Calculated properties

| Compound | Symmetry | Functional | Result |
|---|---|---|---|
| C14 ScFe2 | P63/mmc | rVV10 | Sc spin moment 0.36 Bohr magnetons; Fe spin moment 1.63 Bohr magnetons |
| ScCo2 | Fd-3m | HSE06 | Sc spin moment 0.44 Bohr magnetons; Co spin moment 1.97 Bohr magnetons |
| AlSc2 | P6_3/mmc | BLYP | Sc spin moment 0.00 Bohr magnetons |